{"formula": "amorphous gallium zinc oxide with an atomic Ga:Zn ratio of 2:1", "case": "Zn atom (bonded to 5 O; 2.59 Å from the defect) at interstitial H (charge +1; as a hydroxyl; nearest metals Ga at 2.3 Å, Zn at 2.4 Å, Ga at 2.5 Å, Ga at 2.5 Å and Zn at 2.6 Å)", "xc": "r²SCAN", "remark": "not checked against measurements; a learned potential made the glass; without the cell's charged background, about 0.2 eV higher per unit of positive charge; with the core hole its sign may differ", "initial-state contribution to the Zn 1s binding energy shift from the average over Zn atoms in the defect-free film [eV]": -0.14, "change in the atom's initial-state Zn 1s binding energy on introducing the defect [eV]": 0.53}
{"formula": "gaseous NbF5(SMe2)", "case": "name: (dimethyl sulfide)pentafluoroniobium", "xc": "G0W0@ωB97X-D3(BJ)//ωB97X-D3(BJ)", "remark": "not checked against measurements", "negative of the energy of occupied level 7 relative to vacuum, counted from the highest, degenerate levels grouped [eV]": 15.4, "negative of the energy of occupied level 8 relative to vacuum, counted from the highest, degenerate levels grouped [eV]": 15.7, "negative of the energy of occupied level 9 relative to vacuum, counted from the highest, degenerate levels grouped [eV]": 16.1, "negative of the energy of occupied level 10 relative to vacuum, counted from the highest, degenerate levels grouped [eV]": 16.2, "negative of the energy of occupied level 11 relative to vacuum, counted from the highest, degenerate levels grouped [eV]": 16.4, "negative of the energy of occupied level 12 relative to vacuum, counted from the highest, degenerate levels grouped [eV]": 16.7}
{"formula": "HfZrO4 (HZO)", "sg": "Pc, no. 7", "case": "yttrium substituting for zirconium neighboring fluorine substituting for oxygen, polar orthorhombic phase, Hf and Zr in alternate (001) planes, charge -1, spin 1/2, on the O site with 1 Hf and 2 Zr at a mean 2.11 Å, about C1 symmetry, nucleus: Hf with 7 O at 2.05 to 2.25 Å, 3.24 Å from the atom with the most spin", "xc": "PBEsol on HSE06 geometries", "remark": "hardly checked against measurements for such a metal; this charge is never the stable one; the isotropic part lacks core polarization", "A_iso(¹⁷⁷Hf) [MHz]": -4.10, "¹⁷⁷Hf dipolar HFC A_dip (A∥ = A_iso + 2A_dip) [MHz]": 2.88}
{"formula": "monoclinic HfO2", "sg": "P21/c", "case": "In on Hf's site next to interstitial Cu, charge +1, spin 1/2, about C1 symmetry, nucleus: O with 1 Cu at 1.91 Å and 3 Hf at 2.13 to 2.20 Å, 1.91 Å from the atom with the most spin", "xc": "DD-PBE0 on HSE06 geometries", "isotropic ¹⁷O hyperfine constant A_iso [MHz]": -31.5, "¹⁷O anisotropic HFCC A_aniso (A∥ = A_iso + 2A_aniso) [MHz]": -16.3, "eQV_zz/h at the ¹⁷O nucleus [MHz]": -3.10, "site spin magnetisation (Voronoi-cell integration) [electrons]": 0.089}
{"formula": "amorphous mixed oxide of indium, gallium and zinc in the atomic proportions 1:1:4", "case": "O atom (bonded to 1 In, 1 Ga and 1 Zn; to 1 In, 1 Ga and 2 Zn without the defect; 3.95 Å from the defect) at an O vacancy holding one H (charge -1; as H on metal; the missing O was bonded to 2 Ga and 2 Zn; nearest metals Zn at 1.3 Å, Ga at 1.9 Å, Ga at 2.4 Å, Zn at 2.5 Å and Zn at 2.9 Å)", "xc": "r²SCAN", "remark": "not checked against measurements; a learned potential made the glass; metals trap two of the electrons, and in HSE06 such forms are almost never as stable as charge +1; without the cell's charged background, about 0.2 eV higher per unit of positive charge; with the core hole its sign may differ", "initial-state contribution to the O 1s binding energy shift from the average over O atoms in the defect-free film [eV]": -0.11, "change in the atom's initial-state O 1s binding energy on introducing the defect [eV]": -0.54}
{"formula": "Si(111) surface with each outermost Si atom capped by one Cl atom", "case": "surface Si atom (bonded to 3 Si, and to O of the adsorbate; 2.8 Å below the adsorbate-free surface's top heavy atom) beside reacted H2O2 (split into H2O (with no bond to the surface) and O (on Si)), coverage 0.87 × 10¹⁴ cm⁻²", "xc": "PBEsol ΔSCF on r2SCAN+rVV10 geometries", "remark": "other products may be lower", "BE(Si 2p3/2) relative to E_vac of the surface prior to adsorption (single-line experimental calibration) [eV]": 105.52, "Si 2p3/2 binding energy shift relative to the substrate peak [eV]": 0.38}
{"formula": "clean Co(0001) surface", "case": "O atom (in CH2O; bonded to C, and to 3 Co of the surface) of the adsorbed product of the step OMe* → H2C=O* + H* (earlier: OMe is adsorbed alone), coverage 1.19 × 10¹⁴ cm⁻²", "xc": "RPBE ΔSCF on r2SCAN+rVV10 geometries", "remark": "the product may have lower forms", "O 1s core-level binding energy relative to E_F (calibrated against one experimental peak) [eV]": 531.35}
{"formula": "hydroxylated α-Al2O3(0001) slab bearing 15.3 bridging OH per square nanometer of surface", "case": "band of the bend of OH bonded to two Al (the higher in wavenumber of 2 such; 2 modes per cell) at the reacting site before the step O-SiMe3* + TiCl4 → O-TiCl3* + SiMe3Cl (earlier: SiMe3(NMe2) binds at O-H and loses NMe2 as HNMe2), 1.4 nm² per periodic cell", "xc": "r2SCAN+rVV10", "remark": "such values missed their lab check in r2SCAN+rVV10", "intensity-weighted mean harmonic frequency [cm-1]": 961}
{"formula": "reaction Sc(acac)3* → Sc(CH3C(O)CHC(CH2)O)(acac)2* + H* on Al/Sc-terminated Al3Sc(111) precovered with 3.4 C2H5 per nm²", "case": "2.03 nm² cell, acac: acetylacetonate", "xc": "optB88-vdW//rev-vdW-DF2", "remark": "the same calculation in rev-vdW-DF2 missed its lab check on clean surfaces' barriers; any barrier to entering the layer is left out", "saddle-point energy with respect to the gaseous reactant [eV]": -0.81}
{"formula": "amorphous gallium zinc oxide with an atomic Ga:Zn ratio of 5:1", "case": "Ga atom (bonded to 5 O; 3.26 Å from the defect) at an O vacancy with one H 2.4 Å away (charge -1; as H on metal; the missing O was bonded to 2 Ga and 1 Zn; the metals nearest to the vacant site are Ga at 1.5 Å, Zn at 1.7 Å, Ga at 2.1 Å, Ga at 2.6 Å and Ga at 2.9 Å)", "xc": "HSE06 on r2SCAN geometries", "remark": "such values missed their lab check; a learned potential made the glass; metals trap two of the electrons", "⁷¹Ga C_Q [MHz]": 19.9}
{"formula": "atomic Cl adsorbed on Ru/Si-terminated CsCl-type RuSi(110) precovered with 6.2 CO per nm²", "case": "slab cell with a surface area of 0.97 nm²", "xc": "optB88-vdW//rev-vdW-DF2", "remark": "the same calculation in rev-vdW-DF2 missed its lab check on clean surfaces; the surface itself rearranges", "chemisorption or physisorption energy (negative if bound) [eV]": -3.11, "coverage-induced change in adsorption energy from the clean surface (positive if weaker) [eV]": -0.12}
{"formula": "reactant complex of the gas-phase ligand exchange Pt(CH3)2(cod) + AlH(CH3)2 → PtH(CH3)(cod) + Al(CH3)3", "case": "singlet; cod: 1,5-cyclooctadiene", "xc": "ωB97X-D3(BJ)", "distance between the Al and C atoms that become bonded in the reaction [Å]": 3.02, "Al–C Mayer BO (bond made in the reaction)": 0.07}